First-principles data

PBEsol on HSE06 geometries gives P on O's site in InGaZnO4 (P2/m) (Ga and Zn ordered in rows, charge +2, spin 1/2, on the O site with 2 Ga and 2 Zn at a mean 2.03 Å, about C1 symmetry, nucleus: In with 6 O at 2.06 to 2.38 Å, 3.06 Å from the atom with the most spin) (remark: this charge is never the stable one) a quadrupole coupling eQVzz/h of ¹¹⁵In of 202 MHz and a net spin on the atom (in its Voronoi cell) of 0.008 electrons.

PBEsol on HSE06 geometries gives Na on In's site in bixbyite In2O3 (Ia-3) (charge -1, spin 1/2, on the In site with 6 O at a mean 2.18 Å, about C1 symmetry, nucleus: In with 6 O at 2.12 to 2.22 Å, 2.16 Å from the atom with the most spin) (remark: this charge is never the stable one) a quadrupole coupling eQVzz/h of ¹¹⁵In of -96.0 MHz and a net spin on the atom (in its Voronoi cell) of -0.006 electrons.